First-principles data

Compound  Symmetry  System  experiment  Method  Remark  Result
cubic GeTe  Fm-3m  -  -  B3LYP  -  theoretical lowest direct band-gap energy E_dir 0.865 eV
thallium titanium selenide (TlTi5Se8)  C2/m  at 2 GPa  -  DFT-LDA  -  D(E) averaged from about 0.4 eV below to about 0.4 eV above E_F 0.629 states/eV per atom
Tl2InSbS4  P-42m  -  -  GGA-PBE  -  volume per atom 30 Å³ per atom
TlNiZrF7  Cmcm  -  -  PBE+U  -  magnetic moment per atom 0.2 μB per atom
lead zinc selenide (PbZn4Se5)  I4/mmm  at 3 GPa  -  optB88-vdW  -  theoretical bandgap 0.0 eV
Cd3Ag3AsP2  P-6  -  -  GGA-PBE  doubtful: it includes the strain energy of another functional's geometry  heat of formation 0.1 eV per atom
Ni-Ru compound NiRu  P4/mmm  in the unit cell of NiFe  -  PET-OMat-S (machine-learned potential)  -  softest optical mode frequency at q = 0 (negative if unstable) 223.9 1/cm
TaN  P63/mmc  -  TaN (phase not stated): density = 14.1 g/cm³ (X-ray density)  GGA-PBEsol  -  D_calc 15.20 g/cc; mean distance to the closest neighbouring atom 2.210 Å; length of lattice vector a 2.909 Å; c 11.62 Å; mean bond length between the Ta site and its 6 nearest neighbours 2.221 Å